rev-vdW-DF2 run on the reaction CHCHCHCHCHC* → CHCCHCHCHC* + H* on Ru/Si-terminated CsCl-type RuSi(110) (remark: this method missed its lab check; the barrier may be too low, as DFT didn't follow the whole path) finished: forward activation barrier from the adsorbed reactant = 0.92 eV
RPBE//rev-vdW-DF2 run on ScBr3* → ScBr2* + Br* on Al/Sc-terminated Al3Sc(111) finished: forward activation barrier from the adsorbed reactant = 0.76 eV, transition-state energy referenced to the vapour-phase reactant = -1.22 eV
optB88-vdW//rev-vdW-DF2 run on surface reaction Ru(C2H5)Cl(CO)3_ads → RuCl(CO)3_ads + C2H5_ads on RuAl(100), Al termination (remark: the same calculation in rev-vdW-DF2 missed its lab check) finished: forward activation barrier from the adsorbed reactant = 0.64 eV
RPBE//rev-vdW-DF2 run on the reaction CH2* → CH* + H* on Cu(111) finished: forward activation barrier from the adsorbed reactant = 1.01 eV
optB88-vdW//rev-vdW-DF2 run on the reaction cyclo[C(CCH)CCHCHCHCH]* → cyclo[C(C)CCHCHCHCH]* + CH* on Mo(110) precovered with 10.7 O per nm², 1.12 nm² cell (remark: the same calculation in rev-vdW-DF2 missed its lab check on clean surfaces' barriers; the layer rearranges into a higher form than its reference, and a lower one may exist; the layer has a lower arrangement that the search missed; the barrier may be too high, as the path starts above the reactants' lowest state) finished: forward activation barrier from the adsorbed reactant = 1.41 eV
r2SCAN+rVV10//rev-vdW-DF2 run on the reaction cyclo[CH2CH2CH2CHCH2CH2CHCH]* → cod* + H* on Rh(211), cod: 1,5-cyclooctadiene (remark: the same calculation in rev-vdW-DF2 missed its lab check; the slab's lower magnetic state isn't used) finished: forward activation barrier from the adsorbed reactant = 0.29 eV
rev-vdW-DF2 run on reaction Ru(dmbd)(CO)* → Ru(dmbd)* + CO* on Ru(10-15), dmbd: 2,3-dimethylbutadiene (remark: this method missed its lab check) finished: forward activation barrier from the adsorbed reactant = 0.27 eV
optB88-vdW//rev-vdW-DF2 run on elementary step SiF3CH3* → SiF2CH3* + F* on Si-terminated MoSi2(10-11) (hexagonal phase) (remark: the same calculation in rev-vdW-DF2 missed its lab check) finished: forward activation barrier from the adsorbed reactant = 1.19 eV, transition-state energy referenced to the vapour-phase reactant = 0.78 eV
RPBE//rev-vdW-DF2 run on dissociation of adsorbed AlH2(N(CH3)3) into adsorbed AlH(N(CH3)3) and an adsorbed H atom on the Al-terminated (110) surface of Al3Ta (remark: the saddle is mainly another motion than the bond's breaking; the top lies below the separated reactants or products) finished: forward activation barrier from the adsorbed reactant = 0.48 eV
r2SCAN+rVV10//rev-vdW-DF2 run on reaction MoBr* → Mo* + Br* on Mo/N-terminated β-Mo2N(001) (remark: the same calculation in rev-vdW-DF2 missed its lab check) finished: forward activation barrier from the adsorbed reactant = 0.35 eV
optB88-vdW//rev-vdW-DF2 run on reaction CH2* → CH* + H* on Si-terminated ZrSi2(021) (axes c < a < b) (remark: the same calculation in rev-vdW-DF2 missed its lab check) finished: forward activation barrier from the adsorbed reactant = 0.83 eV
RPBE//rev-vdW-DF2 run on breakup of surface-bound ScI3 into an adsorbed ScI2 fragment and one iodine adatom on the scandium/silicon-terminated (010) face of ScSi (c the shortest axis, b the longest) finished: forward activation barrier from the adsorbed reactant = 0.58 eV, transition-state energy referenced to the vapour-phase reactant = -2.31 eV
rev-vdW-DF2 run on reaction SiH3Cl* → SiH3* + Cl* on Si-terminated NiSi2(111) precovered with 3.3 (EtCp) per nm², supercell area of 1.54 nm² (remark: this method missed its lab check on clean surfaces' barriers; the layer has a lower arrangement that the search missed; the barrier may be too high, as the path starts above the reactants' lowest state; the surface itself rearranges; the search may have missed a lower arrangement of the layer) finished: forward activation barrier from the adsorbed reactant = 1.48 eV, transition-state energy referenced to the vapour-phase reactant = 1.15 eV
r2SCAN+rVV10//rev-vdW-DF2 run on bond scission of adsorbed CCHCHCHC that gives CCHCCHC* and H* on cobalt (0001) (remark: the same calculation in rev-vdW-DF2 missed its lab check; its magnetic state may differ from rev-vdW-DF2's) finished: forward activation barrier from the adsorbed reactant = 1.30 eV
r2SCAN+rVV10//rev-vdW-DF2 run on the reaction IrO(Cp)* → Ir(Cp)* + O* on Ir(211) (remark: the same calculation in rev-vdW-DF2 missed its lab check) finished: forward activation barrier from the adsorbed reactant = 0.39 eV
r2SCAN+rVV10//rev-vdW-DF2 run on breakdown of Al(CH2CHCH2)(C2H5)2 already adsorbed on Al/Ni-terminated NiAl(110) into Al(C2H5)2* and CH2CHCH2* (remark: the same calculation in rev-vdW-DF2 missed its lab check) finished: forward activation barrier from the adsorbed reactant = 0.17 eV, transition-state energy referenced to the vapour-phase reactant = -1.55 eV
RPBE//rev-vdW-DF2 run on breakdown of AlH2(CH2CHCH2) already adsorbed on Al/Co-terminated CoAl(110) into AlH2* and CH2CHCH2* finished: forward activation barrier from the adsorbed reactant = 1.03 eV, transition-state energy referenced to the vapour-phase reactant = -1.75 eV
RPBE//rev-vdW-DF2 run on breakdown of AlH(CH3)F already adsorbed on Al/Rh-terminated RhAl(110) into AlHF* and CH3* finished: forward activation barrier from the adsorbed reactant = 0.88 eV, transition-state energy referenced to the vapour-phase reactant = -1.16 eV
rev-vdW-DF2 run on the reaction SiH3N(CH3)2* → N(CH3)2* + SiH3* on Si-terminated TiSi(210) (axes b < c < a) (remark: this method missed its lab check) finished: forward activation barrier from the adsorbed reactant = 0.58 eV, transition-state energy referenced to the vapour-phase reactant = -1.07 eV
optB88-vdW//rev-vdW-DF2 run on the reaction CpH* → (Cp)* + H* on Al-terminated γ-TiAl(110) (remark: the same calculation in rev-vdW-DF2 missed its lab check) finished: forward activation barrier from the adsorbed reactant = 0.75 eV, transition-state energy referenced to the vapour-phase reactant = 0.06 eV
rev-vdW-DF2 run on the reaction chain-C6* → CCCCC* + C* on Si-terminated NbSi2(10-12), chain-C6: a chain of bare carbon atoms (remark: this method missed its lab check; the surface itself rearranges) finished: forward activation barrier from the adsorbed reactant = 2.05 eV
optB88-vdW//rev-vdW-DF2 run on the reaction Al(N(CH3)2)3Cl* → Al(N(CH3)2)3* + Cl* on Al-terminated Al3Ti(110) (remark: the same calculation in rev-vdW-DF2 missed its lab check) finished: forward activation barrier from the adsorbed reactant = 0.85 eV
rev-vdW-DF2 run on Ti(NH3)Cl4* → Ti(NH3)Cl3* + Cl* on N/Ti-terminated TiN(100) (remark: this method missed its lab check) finished: forward activation barrier from the adsorbed reactant = 0.98 eV
r2SCAN+rVV10//rev-vdW-DF2 run on decomposition of adsorbed SiI2OC(CH3)(CHC(CH3)(O)) to adsorbed acetylacetonate and adsorbed SiI2 on the silicon-terminated (111) surface of CoSi2, acac: acetylacetonate (remark: the same calculation in rev-vdW-DF2 missed its lab check) finished: forward activation barrier from the adsorbed reactant = 0.93 eV
r2SCAN+rVV10//rev-vdW-DF2 run on dissociation of adsorbed C2H2 into 2 adsorbed CH on the Co/Si-terminated CoSi(100) surface (remark: the same calculation in rev-vdW-DF2 missed its lab check; the slab's lower magnetic state isn't used) finished: forward activation barrier from the adsorbed reactant = 1.25 eV, transition-state energy referenced to the vapour-phase reactant = -1.01 eV
r2SCAN+rVV10//rev-vdW-DF2 run on formation of surface-bound cyclopentadienyl and SiI from adsorbed cyclo[CH(SiI)CHCHCHCH] on the Ni termination of δ-Ni2Si(100) (lattice constants b < a < c) (remark: the same calculation in rev-vdW-DF2 missed its lab check) finished: forward activation barrier from the adsorbed reactant = 0.63 eV
r2SCAN+rVV10//rev-vdW-DF2 run on *SiHBr → *SiBr + *H on Mo3Si(110) (Si-terminated) (remark: the same calculation in rev-vdW-DF2 missed its lab check; the top lies below the separated reactants or products) finished: forward activation barrier from the adsorbed reactant = 0.16 eV
optB88-vdW//rev-vdW-DF2 run on the reaction Pt(CH2CHCH2)* → Pt(CH2CHCH)* + H* on Si-terminated PtSi(011) (axes b < a < c) (remark: the same calculation in rev-vdW-DF2 missed its lab check; the barrier may be too low, as DFT didn't follow the whole path) finished: forward activation barrier from the adsorbed reactant = 1.08 eV
r2SCAN+rVV10//rev-vdW-DF2 run on detachment of acac from BH2 in BH2OC(CH3)(CHC(CH3)(O))* on Ni(111), with both fragments remaining adsorbed, acac: acetylacetonate (remark: the same calculation in rev-vdW-DF2 missed its lab check) finished: forward activation barrier from the adsorbed reactant = 0.83 eV, transition-state energy referenced to the vapour-phase reactant = -1.22 eV
r2SCAN+rVV10//rev-vdW-DF2 run on reaction Ti(Cp)* → Ti* + (Cp)* on Si/Ti-terminated C54-TiSi2(131) (axes a < b < c) (remark: the same calculation in rev-vdW-DF2 missed its lab check; a much lower path may exist) finished: forward activation barrier from the adsorbed reactant = 1.93 eV
RPBE//rev-vdW-DF2 run on reaction Rh(Me-amd)(CO)* → Rh(CO)* + Me-amd* on Si-terminated MnP-type RhSi(011) (axes b < a < c), Me-amd: N,N'-dimethylacetamidinate finished: forward activation barrier from the adsorbed reactant = 0.39 eV
r2SCAN+rVV10//rev-vdW-DF2 run on reaction Ir(EtCp)* → Ir(cyclo[C(CHCH3)CHCHCHCH])* + H* on Si-terminated IrSi(011) (axes b < a < c) (remark: the same calculation in rev-vdW-DF2 missed its lab check; the barrier may be too low, as DFT didn't follow the whole path) finished: forward activation barrier from the adsorbed reactant = 1.05 eV